We ran r²SCAN on nitrogen-site phosphorus in cubic InN (1/16 substitution) and found that its unit-cell edge length a is 5.052 Å, its mean dopant-site bond length (CN = 4) is 2.451 Å and its volume change per atom is 3.217 %.
When TaW2Mo (P4/mmm, tetragonal) is calculated with r²SCAN, the unit-cell edge length a is 3.188 Å and the c is 6.402 Å.
When rhodium-site lutetium in Ti2Rh (I4/mmm, tetragonal) (1/9 substitution) is calculated with r²SCAN, the unit-cell edge length a is 3.107 Å, the c is 9.725 Å, the mean dopant-site bond length (CN = 8) is 2.787 Å and the volume change per atom is 2.946 %.
We ran r²SCAN on platinum-site gallium (next to 8 Ni and 4 Pt) in Co2Pt5Ni5 (C2/m, monoclinic) (1/15 substitution) and found that its unit-cell edge length a is 11.23 Å, its cell length b is 3.681 Å, its c is 8.294 Å, its mean dopant-site bond length (CN = 12) is 2.624 Å and its volume change per atom is -0.458 %.
When Ir12Te31Se (R3, rhombohedral) is calculated with r²SCAN, the unit-cell edge length a is 18.44 Å and the c is 11.12 Å.
When carbon-site nitrogen (site 4 of 4) in Ta7VC8 (P-1, triclinic) (1/16 substitution) is calculated with r²SCAN, the unit-cell edge length a is 3.138 Å, the cell length b is 5.425 Å, the c is 10.38 Å, the mean dopant-site bond length (CN = 6) is 2.282 Å and the volume change per atom is -0.026 %.
When Cd2HgSe2Te (Cm, monoclinic) is calculated with r²SCAN, the unit-cell edge length a is 14.74 Å, the cell length b is 4.456 Å and the c is 6.267 Å.
We ran r²SCAN on CoPd2Ni5 (C2/m, monoclinic) and found that its unit-cell edge length a is 5.567 Å, its cell length b is 14.98 Å, its c is 2.571 Å, its ρ_calc is 9.852 g/cm³, its mean nearest-neighbour (NN) spacing is 2.466 Å and its avg. distance from Co to its 12 NNs is 2.463 Å.